Formula, Symmetry, Method, Copper 3d density of states at the Fermi energy per eV per copper atom, Phosphorus 3p density of states at the Fermi energy per eV per phosphorus atom
Cu2 Li1 P2, I4/mmm, r2SCAN meta-GGA, 0.11, 0.28